With r²SCAN, we obtain for orthorhombic La4Pd3Zn [Pmm2, #25] a wavelength (dip in reflectance) of 400 nm and a reflectance (dip in reflectance) of 41 %.

With r²SCAN, we obtain for cubic YbPt4Hg [F-43m, #216] a wavelength (dip in reflectance) of 700 nm and a reflectance (dip in reflectance) of 50 %.

With r²SCAN, we obtain for CoNi2AgN [P4/mmm] a wavelength (dip in reflectance) of 500 nm and a reflectance (dip in reflectance) of 38 %.

Calculations on SrMgAg2Sn2 [P-3m1] with r²SCAN yield a wavelength (dip in reflectance) of 540 nm and a reflectance (dip in reflectance) of 36 %.

With r²SCAN, we obtain for monoclinic TiNb2Pd8 [C2/m, #12] a wavelength (dip in reflectance) of 480 nm and a reflectance (dip in reflectance) of 56 %.

Calculations on tetragonal ScRuRhSi2 [I-4m2, #119] with r²SCAN yield a wavelength (dip in reflectance) of 670 nm and a reflectance (dip in reflectance) of 50 %.

Calculations on monoclinic Ca2IrSb2 [C2/m, #12] with r2SCAN+rVV10 yield a wavelength (dip in reflectance) of 630 nm and a reflectance (dip in reflectance) of 36 %.

Calculations on tetragonal Hf3Si [I4/mmm, #139] with r²SCAN yield a wavelength (dip in reflectance) of 510 nm and a reflectance (dip in reflectance) of 48 %.

With r²SCAN, we obtain for cubic MgCuAg2 [Fm-3m, #225] a wavelength (dip in reflectance) of 410 nm and a reflectance (dip in reflectance) of 38 %.

Calculations on Sc4Rh2PdSn [R-3m] with r²SCAN yield a wavelength (dip in reflectance) of 530 nm and a reflectance (dip in reflectance) of 31 %.

Calculations on orthorhombic Sc2MgIr2 [Immm, #71] with r²SCAN yield a wavelength (dip in reflectance) of 460 nm and a reflectance (dip in reflectance) of 46 %.

With r²SCAN, we obtain for orthorhombic La4O3N [Cmmm, #65] a wavelength (dip in reflectance) of 450 nm and a reflectance (dip in reflectance) of 4 %.